Computed values

Formula  Case  Method  Remark  Result
the reaction Ni(CH3N(CH3)CH2CHN(CH3)CH3)* → Ni* + CH3N(CH3)CH2CHN(CH3)CH3* on Ni(111)  -  r²SCAN+rVV10//rev-vdW-DF2  this method puts whole depositions too far uphill  reaction energy E<sub>rxn</sub>, non-interacting separate adsorbates 0.01 eV
dissociation of adsorbed Mo(PF<sub>3</sub>)<sub>4</sub> into adsorbed Mo(PF<sub>3</sub>)<sub>3</sub> and PF<sub>3</sub> on the (110) surface of tetragonal MoSi<sub>2</sub>, Mo/Si-terminated  -  RPBE//rev-vdW-DF2  this method puts whole depositions too far uphill; a ligand is bound by another atom than usual  reaction energy E<sub>rxn</sub>, non-interacting separate adsorbates -1.37 eV
Mo(NH<sub>2</sub>)(PF<sub>3</sub>)<sub>2</sub>* → Mo(NH)(PF<sub>3</sub>)<sub>2</sub>* + H* on the Mo/N-terminated β-Mo<sub>2</sub>N(001) surface  -  r²SCAN+rVV10//rev-vdW-DF2  this method puts whole depositions too far uphill  reaction energy E<sub>rxn</sub>, non-interacting separate adsorbates 0.09 eV
the reaction SiF2I2* → SiFI2* + F* on Si-terminated Mo5Si3(110)  -  RPBE//rev-vdW-DF2  not checked against measurements  reaction energy E<sub>rxn</sub>, non-interacting separate adsorbates -0.37 eV
reaction Ti(N(CH3)2)3Cp(NH)* → Ti(N(CH3)2)3(Cp)* + NH* on N/Ti-terminated TiN(100)  -  rev-vdW-DF2  this method puts whole depositions too far uphill  reaction energy E<sub>rxn</sub>, non-interacting separate adsorbates 0.88 eV
bond scission in HCHO* yielding CH<sub>2</sub>* + O* on Si-terminated HfSi(210) (axes chosen so that b < c < a)  -  optB88-vdW//rev-vdW-DF2  not checked against measurements  reaction energy E<sub>rxn</sub>, non-interacting separate adsorbates -1.67 eV
reaction Zr(CH3CH(CH2)CH3)Cl3* + H* → ZrCl3* + CH3CH(CH3)CH3* on Al-terminated D023-ZrAl3(110)  -  optB88-vdW//rev-vdW-DF2  this method puts whole depositions too far uphill  reaction energy E<sub>rxn</sub>, non-interacting separate adsorbates 0.18 eV
otherwise bare Si(001)-2×1 surface with a full top layer of Ge atoms  reaction Al (second layer) + Ge (top layer) → Al (top layer) + Ge (second layer) (direct exchange between the top two layers; the two bonded atoms swap places directly, with no adatom or vacancy to help), surface cell area 2.36 nm²  RPBE//r²SCAN+rVV10  not checked against measurements; the reference surface relaxed to a lower form  Δ<sub>r</sub>E -0.51 eV; ΔE to the best-site product found -0.26 eV
SiH<sub>2</sub>Cl<sub>2</sub>(ads) → SiH<sub>2</sub>Cl(ads) + Cl(ads) over Cl-precovered (6.9 per nm²) Ni/Si-terminated NiSi(111)  1.16 nm² surface supercell  optB88-vdW//rev-vdW-DF2  not checked against measurements; the layer rearranges into a higher form than its reference, and a lower one may exist  reaction energy E<sub>rxn</sub>, non-interacting separate adsorbates 0.24 eV
reaction of adsorbed Ni(tmeda)Cl<sub>2</sub> with adsorbed Al(C<sub>2</sub>H<sub>5</sub>)<sub>2</sub> to give adsorbed Ni(tmeda)Cl and adsorbed Al(C<sub>2</sub>H<sub>5</sub>)<sub>2</sub>Cl on Al-terminated Ni<sub>2</sub>Al<sub>3</sub>(10-11)  tmeda: tetramethylethylenediamine  optB88-vdW//rev-vdW-DF2  this method puts whole depositions too far uphill  reaction energy E<sub>rxn</sub>, non-interacting separate adsorbates -0.54 eV
CH<sub>3</sub>C(CH<sub>2</sub>)CH<sub>3</sub>* → CH<sub>3</sub>C(CH<sub>2</sub>)CH<sub>2</sub>* + H* on Al/Cu-terminated η2-CuAl(001) (axes b < c < a)  -  rev-vdW-DF2  not checked against measurements  reaction energy E<sub>rxn</sub>, non-interacting separate adsorbates -0.03 eV
glassy InGaZnO<sub>4</sub>  reaction Zn-O + H2 → Zn-H + H-O of one molecule with one Zn-O bond, lowest among the bonds of this kind examined  r²SCAN+rVV10  this method missed its lab check on reaction energies; a learned potential made the glass; the search is unsure in glasses with a metal; reducing the cations instead may be far more favourable; includes a lasting rearrangement of the glass  ΔE<sub>r</sub> with respect to the isolated gas molecule and the empty glass host (exothermic if < 0) -0.34 eV
glassy GeSe<sub>2</sub>  reaction Se-Se + H2S → Se-SH + H-Se of one molecule with one Se-Se bond, lowest among the bonds of this kind examined  PBE0-D3(BJ) on r²SCAN+rVV10 geometries  the same calculation in r2SCAN+rVV10 missed its lab check on reaction energies; a learned potential made the glass  ΔE<sub>r</sub> with respect to the isolated gas molecule and the empty glass host (exothermic if < 0) -0.20 eV
reaction HfCp2NCl* → HfCp2N* + Cl* on Hf/N-terminated HfN(100)  -  optB88-vdW//rev-vdW-DF2  this method puts whole depositions too far uphill; an adsorbate's ring lies on the surface, and has nearly left its metal  reaction energy E<sub>rxn</sub>, non-interacting separate adsorbates -0.46 eV
bond scission of adsorbed CH<sub>3</sub>C(CH<sub>2</sub>)(CH<sub>3</sub>)NH<sub>2</sub> that gives CH<sub>3</sub>C(CH)(CH<sub>3</sub>)NH<sub>2</sub>* and H* on tungsten (110)  -  optB88-vdW//rev-vdW-DF2  not checked against measurements  reaction energy E<sub>rxn</sub>, non-interacting separate adsorbates -0.65 eV
surface step CH<sub>3</sub>OH* + Cl* → CH<sub>3</sub>O* + HCl* on an Mo(321) slab carrying 7.2 preadsorbed Cl atoms per nm²  1.11 nm² surface supercell  RPBE//rev-vdW-DF2  not checked against measurements  reaction energy E<sub>rxn</sub>, non-interacting separate adsorbates 0.63 eV
otherwise H-saturated Ge(110)  reaction Si2H5* + H* → SiH2* + SiH4(g) (elimination from an adsorbed fragment; the group's SiH3 leaves with the other site's H) at two bonded surface atoms (Ge-Si2H5 and Ge-H), surface cell area 1.36 nm²  rev-vdW-DF2//r²SCAN+rVV10  not checked against measurements; other bonds change too  E<sub>rxn</sub> to fully separated products 1.19 eV; reaction energy to the adsorbed products, before desorption 1.02 eV; energy of desorption of the gaseous product 0.17 eV
glassy HfAl<sub>2</sub>O<sub>5</sub>  reaction Al-O + HCl → Al-Cl + H-O of one molecule with one Al-O bond, single site chosen for a low-energy TS and product: bond length 1.8 Å, Al under attack bound to 4 O, departing O bound to 3 Al with angles of 120° and 131° to that bond  rev-vdW-DF2 on r²SCAN+rVV10 geometries  the same calculation in r2SCAN+rVV10 missed its lab check on reaction energies; a learned potential made the glass; other bonds change too; the search is unsure in glasses with a metal; the molecule falls apart with no barrier; includes a lasting rearrangement of the glass  ΔE<sub>r</sub> with respect to the isolated gas molecule and the empty glass host (exothermic if < 0) 0.02 eV
the reaction CH3C(O)2CHC(CH2)O* + O* → CH3C(O)2CHC(CH)O* + OH* on Rh(100)  -  RPBE//rev-vdW-DF2  not checked against measurements  reaction energy E<sub>rxn</sub>, non-interacting separate adsorbates 0.12 eV
the reaction Al(iPr-amd)(CH3)2* → Al(CH3)2* + iPr-amd* on Al-terminated NiAl(100)  iPr-amd: N,N'-diisopropylacetamidinate  optB88-vdW//rev-vdW-DF2  this method puts whole depositions too far uphill  reaction energy E<sub>rxn</sub>, non-interacting separate adsorbates -0.41 eV
glassy GeSe  reaction Ge-Se + HCl → Ge-Cl + H-Se of one molecule with one Ge-Se bond, one scissile bond of 2.55 Å selected for a low-lying transition state, with 2 Se around the target Ge and 2 Ge around the leaving Se, whose other bond is at 107° to it  PBE0-D3(BJ) on r²SCAN+rVV10 geometries  the same calculation in r2SCAN+rVV10 missed its lab check on reaction energies; a learned potential made the glass; the attacked bond doesn't fully break  ΔE<sub>r</sub> with respect to the isolated gas molecule and the empty glass host (exothermic if < 0) 0.00 eV
stepped Si(001)-(2×1) (rebonded SB steps, otherwise clean)  reaction SiH2CH3* → SiH2* + CH3* (decomposition of an adsorbed fragment; the group's CH3 moves to a surface Si atom that is two bonds from its site, and its Si atom bonds to a surface Si atom that is bonded to its site) at two neighbouring rebonded atoms at a step's foot (Si-SiH2CH3 and Si-H), surface cell area 4.73 nm²  rev-vdW-DF2//r²SCAN+rVV10  not checked against measurements; a bare dimer is flat rather than buckled in some state; its electronic state is in doubt; the steps were kept buckled, though a level form with spins is lower in some methods  Δ<sub>r</sub>E -0.69 eV; ΔE to the best-site product found -0.17 eV
CH<sub>3</sub>CH<sub>2</sub>CHC* → CH<sub>3</sub>CHCHC* + H* on the Si/Ti-terminated C54-TiSi<sub>2</sub>(131) surface (lattice parameters a < b < c)  -  r²SCAN+rVV10//rev-vdW-DF2  not checked against measurements  reaction energy E<sub>rxn</sub>, non-interacting separate adsorbates 0.09 eV
SiF<sub>2</sub>CH<sub>3</sub>* dissociation into CH<sub>3</sub>* and SiF<sub>2</sub>* on Pt(111)  -  rev-vdW-DF2  not checked against measurements  reaction energy E<sub>rxn</sub>, non-interacting separate adsorbates -0.40 eV
the reaction Al(iPr-amd)(CH3)* → Al(CH3)* + iPr-amd* on Al/Cu-terminated θ-CuAl2(101)  iPr-amd: N,N'-diisopropylacetamidinate  rev-vdW-DF2  this method puts whole depositions too far uphill  reaction energy E<sub>rxn</sub>, non-interacting separate adsorbates 0.39 eV
amorphous Zn2SiO4  reaction Si-O + H2 → Si-H + H-O of one molecule with one Si-O bond, mean over 3 typical bonds  r²SCAN on r²SCAN+rVV10 geometries  the same calculation in r2SCAN+rVV10 missed its lab check on reaction energies; a learned potential made the glass; the search is unsure in glasses with a metal; reducing the cations instead may be far more favourable; many such bonds gave no path; at some sites the attacked bond doesn't fully break  ΔE<sub>r</sub> with respect to the isolated gas molecule and the empty glass host (exothermic if < 0) 1.27 eV
NH<sub>2</sub>NH* dissociation into NH<sub>2</sub>* and NH* on Ir(100)  -  rev-vdW-DF2  not checked against measurements  reaction energy E<sub>rxn</sub>, non-interacting separate adsorbates -1.56 eV
reaction ZrCp2Cl2* + Si* → ZrCp2Cl* + SiCl* on Si-terminated ZrSi2(021) (axes c < a < b)  -  r²SCAN+rVV10//rev-vdW-DF2  this method puts whole depositions too far uphill  reaction energy E<sub>rxn</sub>, non-interacting separate adsorbates 0.00 eV
fluorinated (111) facet of bixbyite-phase Y<sub>2</sub>O<sub>3</sub> with 3.1 bridge-bonded F per nm²  etch step *YF + *O + HF(g) + HF(g) → *YF-F + *O-H + HF(g) (HF splitting its H-F bond over YF and O, with a second HF as the proton's relay), at a site with one Y that starts bonded to O at 2.21, O at 2.27, O at 2.30, O at 2.32, O at 2.34 and F at 2.40 Å, 1.94 nm² cell  RPBE//r²SCAN+rVV10  not checked against measurements  overall reaction energy (isolated reactants to isolated products) -1.03 eV; ΔE<sub>rxn</sub> (separated reactants → separated products, best site found) -1.01 eV; reaction energy from separated reactants to adsorbed products -1.54 eV; desorption energy E<sub>des</sub> of the volatile product 0.51 eV
H<sub>2</sub>(ads) → 2 H(ads) on Al/Co-terminated CoAl(110), CH<sub>3</sub> precoverage 7.7 nm⁻²  0.91 nm² surface supercell  optB88-vdW//rev-vdW-DF2  not checked against measurements; it may split as it lands  reaction energy E<sub>rxn</sub>, non-interacting separate adsorbates -0.75 eV
glassy GeS<sub>2</sub>  reaction S-S + CH3OH → S-OCH3 + H-S of one molecule with one S-S bond, one 2.06 Å S–S bond picked for a low transition state, attacked S bonded to 1 S and 1 Ge, leaving S bonded to 1 S and 1 Ge at 93° to the bond  r²SCAN on r²SCAN+rVV10 geometries  the same calculation in r2SCAN+rVV10 missed its lab check on reaction energies; a learned potential made the glass  ΔE<sub>r</sub> with respect to the isolated gas molecule and the empty glass host (exothermic if < 0) 1.07 eV
NH<sub>2</sub>/NH-terminated a-Si<sub>3</sub>N<sub>4</sub> (4.3 NH<sub>2</sub> nm⁻², 4.3 NH nm⁻²)  etch step (*N)3Si(NH2) + HF(g) + NH3(g) → (*N)2SiF(NH2) + *NH + NH3(g) (HF breaking the Si-N back bond, with NH3 as the proton's relay), reacting Si initially has N nearest neighbors at 1.73, 1.73, 1.79 and 1.79 Å and loses its bond to the one at 1.79 Å, 1.16 nm² cell  r²SCAN+rVV10  not checked against measurements; one patch of a glass that a learned potential made; one site of one small amorphous model; the product has a lower form; the surface is metastable, as it has a lower form  ΔE<sub>rxn</sub> (separated reactants → separated products, best site found) -2.14 eV